r2SCAN+rVV10 predicts that ZnMe2 adsorbed on α-cristobalite SiO2(101) with 2.4 OSiMe3 and 2.4 OH per nm² (molecular adsorption, coverage 0.61 nm⁻²) (remark: not checked against measurements; distant slab atoms move, so it may depend on the cell's size; one of several forms of this termination) has a ΔE_ads (negative means binding) of -0.67 eV.